{"compound": "polar orthorhombic HfO₂", "space_group": "Pca2₁", "system": "complex formed by hafnium-site titanium and hafnium-site scandium, charge 0, spin 1/2, about C1 symmetry, nucleus: Sc with 7 O at 2.05 to 2.38 Å, part of the defect, 2.38 Å from the atom with the most spin", "method": "hybrid DFT (HSE06)", "remark": "transition-metal guests' couplings missed their lab check; a lower, rearranged state exists; the electron may be partly the host's own", "⁴⁵Sc HFC principal component A_ii (smallest by absolute value) [MHz]": -5.21, "intermediate-magnitude principal value of the ⁴⁵Sc hyperfine tensor [MHz]": -7.39, "largest-magnitude principal value of the ⁴⁵Sc hyperfine tensor [MHz]": -7.69, "core contribution to the ⁴⁵Sc Fermi contact term [MHz]": 0.69}